Simulation summary

compound; space group; case; theory; remark; indium-115 quadrupole coupling constant eQV_zz/h [MHz]; integrated spin magnetization in the atom's Voronoi volume [electrons]
bixbyite In2O3; Ia-3; Pd on In's site, charge 0, spin 1/2, on the In site with 6 O at a mean 2.18 Å, about Ci symmetry, nucleus: In with 6 O at 2.13 to 2.23 Å, 3.32 Å from the atom with the most spin, mean of 2 alike; r²SCAN on HSE06 geometries; -; 118; 0.000
GaInO4Zn; P2/m, monoclinic; N–W complex (N_O–W_In), Ga and Zn ordered in rows, charge +1, spin 1/2, on the In site with 6 O at a mean 2.19 Å and the O site with 1 Ga and 3 In at a mean 2.15 Å, about Cs symmetry, nucleus: In with 6 O at 2.15 to 2.23 Å, 3.32 Å from the atom with the most spin, mean of 2 alike; DD-PBE0 on HSE06 geometries; sensitive to the k-mesh; 180; 0.020